Electrons as charge carriers in F6 In1 Sc1 Sn1 in P3m1, #156 was studied in r2SCAN + spin-orbit coupling, where its peak thermoelectric power factor per relaxation time at 300 K for a thermopower magnitude of 100 μV/K or more equals 9.7 ×10¹⁰ W/(m K² s).